First-principles data

DFT-PBEsol gives Pt_Pd in intermetallic Hf₄PdGa (P4/mcc) (1 in 4) a ΔE_sub of -0.87 eV. DFT-HSE06 gives Al_Zn in intermetallic PtAu₂Zn (P4mm) (1 in 8) a density of states within about 0.4 eV of the Fermi energy of 0.251 states/eV per atom. OFR2 gives americium(III) chloride (P6₃/m) a magnetic moment of 1.50 μB/atom. DFT-r2SCAN gives μ-Ta₇Ni₆ a formation energy per atom of -0.26 eV/atom. DFT-HSE06 predicts that Ti₈In₂C₃N₃ (P-3m1) has a density of states within about 0.4 eV of the Fermi energy of 0.258 states/eV per atom, a G_VRH of 145.4 GPa, a Hill Young's modulus EH of 350.0 GPa, a C11 of 419.8 GPa, a C12 of 102.0 GPa and a C13 of 94.91 GPa. r2SCAN+rVV10+SOC gives ZrTa₂C₃ (zirconium tantalum carbide) (C2/c) (remark: doubtful: it includes the strain energy of another functional's geometry) a formation energy per atom of -0.88 eV/atom. r2SCAN+SOC gives a neutral Al vacancy in YScPt4Al2 (P-6m2) (32-atom cell, from the pure elements) (remark: doubtful: it includes the strain energy of another functional's geometry) an E_f of 3.05 eV. DFT-HSE06 predicts that GaAl₅As₅Sb (Pm) has a computed maximum gap around the Fermi energy of 1.492 eV and a computed occupied-unoccupied gap of 1.492 eV. DFT-r2SCAN gives Sn_Al in Sr₃NiAl₃Ge₂ (strontium nickel aluminum germanide) (P-62m) (11.1% Sn) a density of states within about 0.4 eV of the Fermi energy of 0.380 states/eV per atom. DFT-r2SCAN predicts that Nb2AgAuIn2 (Amm2) has a density of states within about 0.4 eV of the Fermi energy of 0.823 states/eV per atom and a mixing energy relative to NbAuIn and NbAgIn in the P63/mmc structure of 0.742 meV per atom. DFT-PBEsol predicts that the (100) face of ordered HgSe₀.₅Te₀.₅ (P-4m2) (11.2 Å film) has a surface energy per unit area of 0.19 J m⁻². PET-OMat-S (machine-learned potential) predicts that Mg2Pd4AuBi (R-3m) has a C11 of 153.0 GPa, a C12 of 89.89 GPa, a C13 of 79.44 GPa, a C33 of 125.2 GPa and a C44 of 17.03 GPa.